Crystal	Space group	Case	Theory	Result	observed
BiCdSbO6	P312	-	HSE06	theoretical E$_{g}$ 2.21 eV	-
orthorhombic KCaBiF$_{6}$	Cmcm	-	r²SCAN	K$_{0}$ 74 GPa	-
orthorhombic PaTaC$_{2}$	Pnma	-	r²SCAN	enthalpy of formation -0.72 eV atom⁻¹	-
Hg8Mg7ReS8Se8	R3m, rhombohedral	-	r2SCAN+rVV10	magnetic moment per atom 0.00 μ_B/atom	-
LuCuI4	#147	-	HSE06	theoretical lowest direct bandgap 3.17 eV; crystallographic density D$_{x}$ 4.99 g/cm^3; decomposition energy ΔE$_{d}$ (compound minus competing phases) 5 meV per atom	-
Mn3Fe2	R-3m	-	r²SCAN	K$_{0}$ 99 GPa	-
rock-salt magnesium monosulfide	-	-	r²SCAN	crystallographic density D$_{x}$ 2.67 g/cm^3; decomposition energy ΔE$_{d}$ (compound minus competing phases) -843 meV per atom; crystal binding energy relative to isolated atoms 4.00 eV atom⁻¹	density 2.7 g/cm³, cohesive energy 739 kJ/mol (heats of formation)
BaTh2(CN2)2N2	R-3m	-	r²SCAN	enthalpy of formation -1.26 eV atom⁻¹	-
hexagonal ZrMnGe	P-62m	-	r²SCAN	maximum local magnetic moment 3.50 μB; magnetization 0.65 T; abs((N_↑ − N_↓)/(N_↑ + N_↓)) at E$_{F}$ 1 %; energetic preference for ferromagnetism over the lowest-lying alternative ordering 96 meV per magnetic atom	-
cubic LiSc$_{3}$Rh$_{8}$Ga$_{4}$(110) slab	Pm-3m	-	r²SCAN	surface energy γ 1.82 J m⁻²	-
Sr7CuIr16O48	C2	-	HSE06	theoretical E$_{g}$ 0.69 eV	-
KSc4As3Te2	R-3m	-	r²SCAN	K$_{0}$ 60 GPa	-
Li2BiAsS4	P21	-	r2SCAN+D4	enthalpy of formation -0.75 eV atom⁻¹	-
monoclinic Ba$_{2}$B$_{4}$Se$_{13}$	P2$_{1}$/c	H in an interstitial position	the study of a defect (r2SCAN, against HSE06's band edges)	formation energy of the defect with the Fermi level at mid-gap, under growth conditions that favour it 1.02 eV	-
CaMg3Se4	P4/mmm	-	the study of doping limits (r2SCAN+rVV10, against HSE06's band edges)	E$_{pin}$(p-type) − E$_{VBM}$ 0.05 eV; n-type Fermi-level pinning position below the conduction band edge -0.39 eV; larger of the doping-limit offsets E$_{C}$ − E$_{lim}$(n) and E$_{lim}$(p) − E$_{V}$ 0.05 eV	-
TaCo	Pm-3m	-	r²SCAN	atomic volume 14.5 Å³/atom	-